First-principles data

FePd7 in I4/mmm by r2SCAN => volume per atom 14.7 Å^3/atom
CsTl2RhF6 in P2_1/c by r2SCAN => volume per atom 19.9 Å^3/atom
Ti2CoRh in P4/mmm by r2SCAN => volume per atom 14.1 Å^3/atom
Zr3Rh7Si4 in C2/m by r2SCAN => volume per atom 15.1 Å^3/atom
Li4GeRuO6 in C2 by r2SCAN => volume per atom 8.8 Å^3/atom
NbI5Br in Cm by r2SCAN+rVV10 => volume per atom 44.2 Å^3/atom
ScCo4B4 in P42/nmc by r2SCAN => volume per atom 9.2 Å^3/atom
C10H22O4SeSn2 in P-1 by r2SCAN+rVV10 => volume per atom 9.8 Å^3/atom
Zr3CoGa3 in C2/m by r2SCAN => volume per atom 17.9 Å^3/atom
KZnRuCl6 in P312 by r2SCAN+rVV10 => volume per atom 25.6 Å^3/atom
SrNp(PO4)2 in Cmce by r2SCAN => volume per atom 13.1 Å^3/atom
Ba2BeZrS5 in Cmc2_1 by r2SCAN+rVV10 => volume per atom 24.1 Å^3/atom